Relaxed structures from a DFT study of interstitial F at the Si core of the 30° Shockley partial in SiC (F-43m)

They can include metastable forms and reference structures, such as a clean host or a free molecule. Learned potentials proposed many of the starting structures, and made any amorphous part.

The defect in the perfect supercell (C288FSi288, charge -1), relaxed in r2SCAN:
577
Lattice="16.0065 -15.0911 0 16.0065 15.0911 0 0 0 12.3218" pbc="T T T"
C 16.005 -13.206 0.001
Si 17.784 -12.576 0.001
C 12.449 -10.69 0.001
C 17.783 -10.691 0.001
Si 14.227 -10.062 0.002
Si 19.562 -10.061 0.002
C 8.893 -8.174 0
C 14.226 -8.176 0.001
C 19.555 -8.176 0.005
Si 10.671 -7.546 0.001
Si 16.004 -7.548 0.002
Si 21.328 -7.545 0.01
C 10.67 -5.66 0
C 15.999 -5.661 0.003
C 21.273 -5.657 0.043
Si 7.116 -5.029 -0.001
Si 12.448 -5.032 0.001
Si 17.775 -5.032 0.008
C 7.115 -3.143 -0.001
C 12.448 -3.146 0
C 17.78 -3.145 0.005
C 23.088 -3.12 0.037
C 28.452 -3.141 0.007
Si 3.56 -2.514 -0.001
Si 8.893 -2.515 -0.001
Si 14.227 -2.518 0.001
Si 19.558 -2.513 0.011
C 3.558 -0.627 0
C 8.893 -0.627 -0.001
C 19.56 -0.627 0.006
C 24.884 -0.592 0.026
C 30.234 -0.629 0.002
Si 0 -0.001 0.001
Si 5.336 0.002 0
Si 16.007 -0.003 -0.001
Si 21.337 0.004 0.009
Si 26.676 0.008 0.009
C 5.337 1.889 0
C 21.341 1.89 0.003
C 26.676 1.891 0.003
Si 7.116 2.518 0
Si 23.12 2.52 0.004
Si 28.455 2.515 0.002
C 7.115 4.406 0
C 23.12 4.405 0
Si 24.899 5.031 0
C 8.89 6.927 0.003
Si 14.23 12.578 0.002
Si 23.015 -5.01 0.092
Si 24.86 -2.456 0.062
C 10.661 9.446 0.081
Si 15.116 -12.576 1.542
C 15.116 -10.691 1.541
C 20.452 -10.688 1.542
Si 11.56 -10.06 1.542
Si 16.893 -10.062 1.542
C 11.559 -8.175 1.541
C 16.89 -8.177 1.544
C 22.226 -8.171 1.545
Si 8.005 -7.544 1.54
Si 13.337 -7.547 1.541
Si 18.665 -7.546 1.547
C 8.005 -5.658 1.539
C 13.335 -5.661 1.542
Si 9.782 -5.03 1.54
Si 15.112 -5.033 1.544
C 4.448 -3.143 1.539
C 9.782 -3.144 1.54
C 15.115 -3.147 1.542
Si 6.226 -2.514 1.539
Si 11.56 -2.516 1.54
Si 16.891 -2.516 1.545
C 0.89 -0.629 1.54
C 6.226 -0.627 1.54
C 11.561 -0.63 1.538
C 16.895 -0.631 1.541
C 27.564 -0.625 1.545
Si 2.668 0.001 1.54
Si 8.004 0.002 1.54
Si 13.339 -0.004 1.536
Si 18.671 0.001 1.545
Si 29.343 0.001 1.541
C 2.668 1.887 1.54
C 8.004 1.888 1.539
C 13.342 1.882 1.531
C 18.675 1.886 1.539
C 29.344 1.886 1.542
Si 4.446 2.517 1.541
Si 9.782 2.516 1.535
Si 15.12 2.512 1.533
Si 20.452 2.519 1.543
Si 25.785 2.52 1.544
C 9.784 4.403 1.534
C 15.122 4.398 1.526
C 20.454 4.404 1.538
C 25.788 4.404 1.542
Si 6.222 5.033 1.54
Si 11.562 5.03 1.526
Si 16.9 5.029 1.531
Si 22.231 5.033 1.54
C 11.562 6.917 1.513
C 16.902 6.915 1.528
C 22.233 6.919 1.538
Si 13.341 7.546 1.519
Si 18.679 7.546 1.534
C 13.342 9.432 1.524
C 18.68 9.432 1.534
Si 15.121 10.062 1.533
Si 20.457 10.063 1.537
C 15.119 11.946 1.538
Si 16.898 12.577 1.538
Si 24 -7.538 1.552
C 18.646 -5.66 1.558
C 23.984 -5.651 1.582
Si 20.41 -5.025 1.574
Si 25.765 -5.015 1.607
C 20.435 -3.139 1.56
C 25.777 -3.125 1.571
Si 22.205 -2.495 1.57
Si 27.561 -2.506 1.553
C 22.221 -0.614 1.558
Si 23.995 0.025 1.563
C 24.004 1.902 1.55
C 16.007 -13.205 3.081
Si 17.785 -12.576 3.081
C 12.448 -10.69 3.082
C 17.784 -10.69 3.082
Si 14.227 -10.062 3.082
Si 19.562 -10.06 3.082
C 8.892 -8.173 3.081
C 14.225 -8.176 3.083
C 19.56 -8.173 3.085
Si 10.67 -7.546 3.081
Si 16.002 -7.547 3.085
Si 21.338 -7.541 3.088
C 10.669 -5.66 3.081
C 15.996 -5.661 3.088
C 21.324 -5.654 3.099
Si 7.116 -5.03 3.079
Si 12.448 -5.032 3.082
Si 17.77 -5.03 3.094
Si 23.099 -5.025 3.113
C 7.115 -3.143 3.08
C 12.448 -3.146 3.081
C 17.776 -3.143 3.09
C 23.109 -3.135 3.102
C 28.457 -3.146 3.081
Si 3.56 -2.514 3.079
Si 8.894 -2.515 3.08
Si 14.227 -2.52 3.081
Si 19.552 -2.512 3.096
Si 24.888 -2.498 3.106
C 3.558 -0.628 3.08
C 8.893 -0.628 3.079
C 14.229 -0.634 3.076
C 19.558 -0.625 3.09
C 24.89 -0.616 3.094
C 30.234 -0.63 3.081
Si 0.001 0 3.081
Si 5.337 0.002 3.08
Si 10.672 -0.002 3.078
Si 16.007 -0.004 3.08
Si 21.335 0.01 3.095
Si 26.673 0.002 3.086
C 5.336 1.888 3.08
C 10.673 1.885 3.075
C 16.009 1.882 3.073
C 21.338 1.894 3.087
C 26.675 1.888 3.084
Si 7.115 2.516 3.079
Si 12.455 2.507 3.069
Si 17.787 2.514 3.078
Si 23.116 2.523 3.089
Si 28.455 2.515 3.083
C 7.116 4.404 3.079
C 12.458 4.393 3.059
C 17.789 4.4 3.072
C 23.119 4.408 3.084
Si 8.896 5.031 3.076
Si 14.235 5.024 3.063
Si 19.567 5.031 3.077
Si 24.899 5.033 3.083
C 8.895 6.918 3.079
C 14.237 6.912 3.056
C 19.569 6.917 3.074
Si 10.675 7.537 3.057
Si 16.016 7.543 3.066
Si 21.346 7.547 3.078
C 10.678 9.428 3.08
C 16.018 9.429 3.066
C 21.346 9.433 3.077
Si 12.459 10.06 3.067
Si 17.794 10.06 3.073
C 17.788 11.947 3.078
Si 14.231 12.574 3.079
Si 15.117 -12.576 4.621
C 15.117 -10.69 4.622
C 20.454 -10.688 4.622
Si 11.559 -10.061 4.622
Si 16.895 -10.061 4.623
C 11.559 -8.175 4.622
C 16.894 -8.175 4.624
C 22.232 -8.172 4.624
Si 8.003 -7.544 4.62
Si 13.336 -7.547 4.623
Si 18.671 -7.544 4.627
Si 24.008 -7.543 4.618
C 8.004 -5.658 4.62
C 13.334 -5.661 4.624
C 18.667 -5.658 4.632
C 24.007 -5.656 4.637
Si 9.781 -5.03 4.622
Si 15.11 -5.032 4.626
Si 20.442 -5.026 4.638
Si 25.785 -5.029 4.585
C 4.449 -3.142 4.619
C 9.781 -3.145 4.621
C 15.113 -3.146 4.624
C 20.445 -3.141 4.635
C 25.785 -3.143 4.629
Si 6.226 -2.513 4.62
Si 11.559 -2.518 4.62
Si 16.889 -2.515 4.628
Si 22.221 -2.507 4.641
Si 27.564 -2.515 4.618
C 0.891 -0.629 4.62
C 6.226 -0.627 4.62
C 11.56 -0.632 4.618
C 16.893 -0.629 4.623
C 22.226 -0.623 4.634
C 27.566 -0.63 4.624
Si 2.669 0.002 4.62
Si 8.003 0 4.619
Si 13.34 -0.009 4.615
Si 18.669 0.003 4.627
Si 24.002 0.007 4.632
Si 29.345 0 4.622
C 2.668 1.887 4.621
C 8.005 1.887 4.619
C 13.345 1.872 4.606
C 18.673 1.888 4.622
C 24.007 1.891 4.628
C 29.345 1.885 4.622
Si 4.446 2.517 4.62
Si 9.784 2.512 4.617
Si 15.121 2.508 4.611
Si 20.45 2.52 4.625
Si 25.786 2.517 4.625
C 9.787 4.398 4.613
C 15.126 4.393 4.603
C 20.453 4.405 4.62
C 25.787 4.402 4.623
Si 6.225 5.033 4.622
Si 11.57 5.013 4.595
Si 16.902 5.027 4.61
Si 22.23 5.035 4.623
C 11.577 6.897 4.58
C 16.907 6.913 4.605
C 22.232 6.92 4.62
Si 13.353 7.537 4.594
Si 18.682 7.546 4.612
C 13.361 9.423 4.591
C 18.684 9.433 4.612
Si 15.133 10.059 4.603
Si 20.459 10.063 4.616
C 15.122 11.945 4.617
Si 16.9 12.577 4.618
Si 12.459 2.491 6.143
C 12.468 4.366 6.125
Si 14.242 5.014 6.14
C 14.253 6.901 6.127
Si 10.691 7.517 6.105
Si 16.025 7.539 6.142
C 10.704 9.407 6.052
C 16.03 9.428 6.14
Si 12.476 10.053 6.115
C 16.007 -13.205 6.162
Si 17.786 -12.575 6.162
C 12.448 -10.691 6.162
C 17.786 -10.689 6.162
Si 14.227 -10.062 6.163
Si 19.566 -10.059 6.163
C 8.892 -8.174 6.161
C 14.226 -8.176 6.163
C 19.565 -8.172 6.165
Si 10.67 -7.546 6.162
Si 16.005 -7.546 6.164
Si 21.344 -7.544 6.167
C 10.669 -5.66 6.162
C 16.001 -5.66 6.165
C 21.343 -5.657 6.176
Si 7.116 -5.029 6.161
Si 12.446 -5.032 6.163
Si 17.779 -5.031 6.17
Si 23.123 -5.026 6.181
C 28.461 -3.151 6.156
C 7.114 -3.143 6.16
C 12.447 -3.146 6.162
C 17.78 -3.144 6.168
C 23.117 -3.141 6.178
Si 3.561 -2.513 6.16
Si 8.892 -2.516 6.16
Si 14.226 -2.518 6.163
Si 19.559 -2.512 6.173
Si 24.895 -2.517 6.17
C 3.558 -0.627 6.16
C 8.892 -0.63 6.16
C 14.227 -0.633 6.16
C 19.559 -0.626 6.168
C 24.898 -0.63 6.171
C 30.235 -0.631 6.161
Si 0.001 -0.001 6.16
Si 5.337 0.001 6.16
Si 10.672 -0.004 6.159
Si 16.005 -0.003 6.161
Si 21.337 0.002 6.171
Si 26.678 -0.001 6.165
C 5.337 1.888 6.161
C 10.674 1.881 6.156
C 16.007 1.884 6.156
C 21.34 1.889 6.166
C 26.677 1.884 6.164
Si 7.116 2.517 6.16
Si 17.785 2.515 6.16
Si 23.119 2.518 6.167
Si 28.455 2.513 6.162
C 7.117 4.404 6.16
C 17.787 4.401 6.155
C 23.119 4.404 6.163
Si 8.897 5.025 6.154
Si 19.566 5.032 6.159
Si 24.898 5.03 6.162
C 8.903 6.915 6.154
C 19.566 6.918 6.156
Si 21.344 7.547 6.159
C 21.344 9.434 6.159
Si 17.801 10.061 6.151
C 17.79 11.947 6.158
Si 14.234 12.575 6.157
Si 25.813 -5.037 7.519
C 11.617 6.83 7.602
C 13.389 9.412 7.642
Si 15.117 -12.576 7.702
C 15.117 -10.691 7.702
C 20.456 -10.686 7.702
Si 11.559 -10.062 7.703
Si 16.895 -10.061 7.702
C 11.559 -8.176 7.702
C 16.895 -8.175 7.704
C 22.241 -8.169 7.705
Si 8.003 -7.544 7.701
Si 13.337 -7.547 7.702
Si 18.673 -7.544 7.705
C 8.003 -5.659 7.701
C 13.335 -5.661 7.703
C 18.67 -5.659 7.708
C 24.04 -5.655 7.724
Si 9.78 -5.031 7.701
Si 15.113 -5.032 7.705
Si 20.447 -5.027 7.714
C 25.799 -3.166 7.71
C 4.448 -3.142 7.7
C 9.781 -3.145 7.701
C 15.114 -3.146 7.704
C 20.449 -3.142 7.712
Si 6.225 -2.514 7.7
Si 11.559 -2.517 7.702
Si 16.891 -2.515 7.706
Si 22.224 -2.512 7.714
Si 27.572 -2.519 7.7
C 0.89 -0.628 7.701
C 6.225 -0.628 7.701
C 11.56 -0.631 7.7
C 16.893 -0.629 7.703
C 22.228 -0.627 7.711
C 27.567 -0.635 7.704
Si 2.669 0.002 7.701
Si 8.003 0 7.701
Si 13.339 -0.006 7.699
Si 18.67 0.001 7.706
Si 24.006 0.001 7.711
Si 29.345 -0.002 7.7
C 2.669 1.888 7.702
C 8.004 1.886 7.7
C 13.341 1.879 7.694
C 18.673 1.887 7.701
C 24.009 1.887 7.706
C 29.345 1.884 7.702
Si 4.448 2.518 7.702
Si 9.781 2.509 7.696
Si 15.118 2.511 7.696
Si 20.451 2.518 7.704
Si 25.786 2.514 7.703
C 9.788 4.396 7.693
C 15.121 4.397 7.69
C 20.453 4.404 7.7
C 25.788 4.4 7.703
Si 6.228 5.035 7.7
Si 11.584 4.973 7.657
Si 16.899 5.029 7.694
Si 22.23 5.033 7.701
C 16.901 6.916 7.691
C 22.232 6.919 7.7
Si 8.015 7.549 7.7
Si 13.373 7.518 7.658
Si 18.679 7.547 7.696
C 18.679 9.433 7.697
Si 15.154 10.059 7.675
Si 20.457 10.063 7.699
C 15.121 11.944 7.697
Si 16.901 12.578 7.698
C 10.948 9.25 8.786
Si 10.75 7.399 9.117
C 16.007 -13.205 9.242
Si 17.786 -12.575 9.242
C 12.448 -10.692 9.242
C 17.785 -10.689 9.243
Si 14.227 -10.063 9.242
Si 19.564 -10.059 9.242
C 8.892 -8.174 9.241
C 14.226 -8.176 9.243
C 19.565 -8.172 9.245
Si 10.67 -7.547 9.242
Si 16.004 -7.547 9.243
Si 21.345 -7.541 9.246
C 10.67 -5.66 9.242
C 16.002 -5.661 9.244
Si 7.115 -5.03 9.241
Si 12.448 -5.032 9.243
Si 17.78 -5.031 9.246
C 28.453 -3.152 9.244
C 7.114 -3.143 9.241
C 12.448 -3.146 9.242
C 17.78 -3.144 9.246
Si 3.559 -2.514 9.24
Si 8.893 -2.515 9.242
Si 14.227 -2.518 9.243
Si 19.558 -2.515 9.25
C 3.559 -0.627 9.241
C 8.893 -0.629 9.241
C 14.227 -0.632 9.241
C 19.561 -0.628 9.247
C 24.897 -0.636 9.249
C 30.234 -0.63 9.243
Si 0.002 0.001 9.242
Si 5.338 0.003 9.242
Si 10.671 -0.003 9.24
Si 16.006 -0.003 9.242
Si 21.34 0.003 9.249
Si 26.676 -0.007 9.245
C 5.338 1.89 9.241
C 10.672 1.885 9.238
C 16.007 1.884 9.238
C 21.34 1.889 9.244
C 26.676 1.882 9.244
Si 7.116 2.518 9.24
Si 12.454 2.506 9.236
Si 17.786 2.514 9.24
Si 23.119 2.516 9.244
Si 28.455 2.513 9.243
C 7.119 4.409 9.241
C 12.455 4.392 9.227
C 17.786 4.401 9.236
C 23.12 4.403 9.242
Si 8.9 5.035 9.239
Si 14.234 5.022 9.229
Si 19.565 5.031 9.239
Si 24.899 5.031 9.242
C 8.92 6.939 9.238
C 14.234 6.913 9.223
C 19.566 6.918 9.237
Si 16.015 7.544 9.231
Si 21.345 7.547 9.24
C 16.011 9.431 9.233
C 21.344 9.434 9.24
Si 12.574 10.072 9.187
Si 17.792 10.061 9.238
C 17.787 11.948 9.24
Si 14.235 12.577 9.242
C 21.338 -5.656 9.252
Si 23.112 -5.021 9.275
C 23.115 -3.14 9.26
Si 24.892 -2.522 9.255
F 25.939 -5.588 9.878
C 11.561 6.93 10.748
Si 15.116 -12.577 10.782
C 15.116 -10.691 10.783
C 20.453 -10.688 10.782
Si 11.559 -10.062 10.782
Si 16.894 -10.062 10.783
C 11.559 -8.175 10.782
C 16.893 -8.176 10.783
C 22.229 -8.17 10.788
Si 8.004 -7.545 10.781
Si 13.337 -7.547 10.783
Si 18.67 -7.545 10.785
Si 24 -7.527 10.8
C 8.004 -5.658 10.781
C 13.336 -5.661 10.783
C 18.663 -5.66 10.787
Si 9.782 -5.03 10.782
Si 15.113 -5.032 10.784
Si 20.435 -5.028 10.794
C 4.448 -3.142 10.78
C 9.781 -3.144 10.782
C 15.115 -3.146 10.784
C 20.445 -3.143 10.792
C 25.758 -3.078 10.84
Si 6.226 -2.513 10.781
Si 11.559 -2.517 10.782
Si 16.892 -2.516 10.786
Si 22.218 -2.505 10.802
Si 27.561 -2.515 10.795
C 0.89 -0.628 10.781
C 6.226 -0.627 10.781
C 11.56 -0.63 10.781
C 16.895 -0.631 10.783
C 22.227 -0.623 10.791
C 27.564 -0.632 10.787
Si 2.669 0.002 10.782
Si 8.003 0.002 10.78
Si 13.339 -0.004 10.781
Si 18.672 0.001 10.786
Si 24.002 0.007 10.787
Si 29.343 0.001 10.786
C 2.668 1.887 10.782
C 8.005 1.889 10.78
C 13.341 1.882 10.777
C 18.674 1.887 10.781
C 24.008 1.89 10.784
C 29.344 1.885 10.783
Si 4.446 2.517 10.781
Si 9.783 2.516 10.78
Si 15.119 2.512 10.776
Si 20.451 2.517 10.783
Si 25.787 2.517 10.784
C 9.784 4.405 10.778
C 15.121 4.399 10.771
C 20.454 4.403 10.78
C 25.788 4.402 10.782
Si 6.224 5.035 10.785
Si 11.562 5.027 10.767
Si 16.898 5.03 10.775
Si 22.231 5.033 10.781
C 16.9 6.916 10.772
C 22.233 6.918 10.78
Si 13.345 7.545 10.765
Si 18.678 7.547 10.776
C 13.335 9.433 10.772
C 18.678 9.433 10.778
Si 15.125 10.064 10.777
Si 20.455 10.063 10.78
C 15.118 11.948 10.782
Si 16.899 12.578 10.782
C 23.861 -5.634 10.905
Si 25.491 -4.827 11.275
C 14.229 -0.633 12.32
Si 10.672 0 12.32
C 10.673 1.887 12.318
C 16.008 1.884 12.317
Si 12.452 2.512 12.313
Si 17.787 2.514 12.32
C 12.453 4.402 12.307
C 17.788 4.401 12.315
Si 8.893 5.033 12.319
Si 14.233 5.029 12.31
Si 19.567 5.031 12.319
C 14.232 6.917 12.304
C 19.567 6.918 12.316
Si 16.012 7.544 12.311
Si 21.345 7.546 12.319
Si 10.664 7.554 12.307
C 16.01 9.431 12.314
C 21.345 9.433 12.319
Si 12.443 10.07 12.32
Si 17.791 10.061 12.317
C 17.788 11.947 12.32
